Simulation summary

Crystal & Symmetry & Functional & Remark & Mixing enthalpy (reference states: In and Ag, both in space group I4/mmm) [meV/atom] \\
\hline
tetragonal AgIn3 & I4/mmm, no. 139 & revPBE & doubtful: it includes the strain energy of another functional's geometry & 40.62 \\